Simulation summary

r2SCAN+rVV10//rev-vdW-DF2 run on SiHCH₂CHCH₂* → CH₂CHCH₂* + SiH* on Ni-terminated δ-Ni₂Si(100) (b < a < c) (remark: the same calculation in rev-vdW-DF2 missed its lab check) finished: activation energy from the adsorbed reactant = 0.63 eV